* interstitial H near the interface of HfO2/SiO2 on Si0.75Ge0.25(001) strained to Si, 0.6 Å into the amorphous SiO2 from interface 4, the lower (001) face of Si0.75Ge0.25 against SiO2, bonded to 2 Si at charge +1, bonded to 1 Si at charge -1, Fermi level at the VBM of Si0.75Ge0.25, against H2 molecules: r²SCAN (remark: one site in one model; its depth differs with its charge; not checked against measurements) defect formation energy in charge state +1 1.14 eV, defect formation energy in charge state -1 1.50 eV
* CCHCHCC adsorbed on Al-terminated RuAl(100): RPBE//rev-vdW-DF2 (remark: the same calculation in rev-vdW-DF2 missed its lab check) formation energy referenced to gas-phase CH$_4$ and H$_2$ 9.01 eV